Computed values

[BEEF-vdW] LaRh2Zn3 [P6/mmm]: density of electronic states g(E) within roughly 0.4 eV on either side of the Fermi level = 0.521 states/eV per atom
[HSE06 hybrid DFT] Hf3MoC4 [P-1], B on the C site (next to 5 Hf and 1 Mo), 1 in 16: density of electronic states g(E) within roughly 0.4 eV on either side of the Fermi level = 0.245 states/eV per atom
[r2SCAN meta-GGA] TaCrP [P31m], neutral Cr vacancy, 27-atom cell (remark: doubtful): density of electronic states g(E) within roughly 0.4 eV on either side of the Fermi level = 0.541 states/eV per atom, degree of spin polarisation around EF = 5.77 %, total spin magnetic moment of the cell = 1.208 μ_B, maximum site-projected spin moment = 0.824 μ_B
[DFT (PBEsol)] Ti2Al2Hf2C5 [R-3m]: density of electronic states g(E) within roughly 0.4 eV on either side of the Fermi level = 0.262 states/eV per atom